Q: What does HSE06@PBE give for an isolated sheet of triclinic Re3S4Cl (#2) (1-layer)?
A: The calculated minimum direct energy gap is 2.261 eV.